{"compound": "Zn2HfSnO6", "space_group": "#146", "method": "MACE-MPA-0 (machine-learned potential)", "minimum optical phonon frequency ω_min at the Γ point (imaginary modes negative) [cm^-1]": 37.41}
{"compound": "AgAu4Pd", "space_group": "P-6m2", "method": "PBEsol", "cell volume per atom [A^3/atom]": 17.0}
{"compound": "Ti4Al2CN", "space_group": "#164", "system": "-1% biaxial strain in the (0001) plane", "method": "r2SCAN+rVV10", "DOS near E_F (about ±0.2 eV) [states/eV per atom]": 0.419}
{"compound": "MgCd2Zn3O6", "space_group": "P3m1", "method": "PET-OMat-S (machine-learned potential)", "minimum optical phonon frequency ω_min at the Γ point (imaginary modes negative) [cm^-1]": 37.76}
{"compound": "BaAl2SnO6", "space_group": "#121", "method": "SevenNet-0 (machine-learned potential)", "remark": "without LO-TO splitting", "highest Γ-point phonon frequency [cm^-1]": 662}
{"compound": "Ti3InO6", "space_group": "#146", "method": "PBEsol", "magnetic moment per atom [μB/atom]": 0.28}
{"compound": "WO2", "system": "sheet", "method": "PBEsol", "minimum optical phonon frequency ω_min at the Γ point (imaginary modes negative) [cm^-1]": 489.7}
{"compound": "CrNbVN3", "space_group": "P-62m", "method": "PET-OMat-S (machine-learned potential)", "G_VRH [GPa]": 129.7, "polycrystalline Young's modulus (Hill) [GPa]": 335.9, "max. Γ phonon freq. (computed cell) [cm^-1]": 668.5, "ΔE relative to the P-6 configuration [meV atom⁻¹]": -5.356, "Poisson's ratio from the Hill-averaged bulk and shear moduli": 0.295, "longitudinal sound velocity v_l (polycrystalline) [km/s]": 8.261}
{"compound": "Cs2TeCl6 (cesium hexachlorotellurate(IV))", "space_group": "#225", "method": "LDA", "Poisson's ratio from the Hill-averaged bulk and shear moduli": 0.285, "longitudinal sound velocity v_l (polycrystalline) [km/s]": 2.882, "transverse wave speed c_T in a polycrystalline solid [km/s]": 1.580, "Debye temperature from elastic constants [K]": 172.1}
{"compound": "GaAl3As4", "space_group": "#38", "method": "PBEsol", "length of lattice vector a [Å]": 4.025, "length of lattice vector b [Å]": 8.043, "c-axis lattice parameter [Å]": 11.36, "theoretical density [g/cm^3]": 4.067, "⟨d_NN⟩ [Å]": 2.461}
{"compound": "SiSn", "space_group": "#164", "method": "revTPSS", "DOS near E_F (about ±0.2 eV) [states/eV per atom]": 0.295}
{"compound": "NbRuB", "space_group": "#189", "system": "-3% uniaxial strain along [11-20]", "method": "PET-OMat-S (machine-learned potential)", "cell volume per atom [A^3/atom]": 12.3}